DFT results

Q: What does scalar-relativistic r2SCAN give for an isolated pair of neutral K and Lu atoms (lowest electronic state found, spin-unrestricted)?
A: The Nα − Nβ at R = 3 Å is 2 and the Nα − Nβ at R = 3.25 Å is 2.